Calculated properties

Al1 B2 Fe2 in P4/mbm, #127, (101) surface, d_slab = 8.8 Å / DFT (PBEsol) / density of states within about 0.2 eV of the Fermi energy 0.524 states/eV per atom / spin polarization around the Fermi energy 21.76 % / maximum local spin moment 1.120 μ_B